Computed values

When Rb vacancy in Rb5LiO2Te in P4/mmm (site 1a at 0 0 0) is calculated with r2SCAN+rVV10 with HSE06 band edges (remark: further charges may be stable), the number of unpaired electrons in the 0 charge state is 1 and the number of unpaired electrons in the -1 charge state is 0.00.
We ran r2SCAN with HSE06 band edges on the Mg$_{Zr}$ defect in Mg$_{4}$N$_{4}$Zr in P$\bar{1}$ (in the growth that favours it most) and found that its E$_{form}$ (E$_{F}$ at midgap) is 2.16 eV.
When a small hole polaron in Al$_{3}$BC$_{3}$ in P6$_{3}$cm is calculated with r2SCAN (remark: no self-trapped carrier was found), the self-trapping energy is 0.00 eV.
When the Cl$_{Se}$ defect in GaSe in C2/m (site 4i at 0.04 0 0.33) is calculated with r2SCAN+rVV10 with HSE06 band edges, the (+1/-1) level relative to the valence band maximum is 1.52 eV and the (+1/-1) level's depth below the conduction band minimum is 0.64 eV.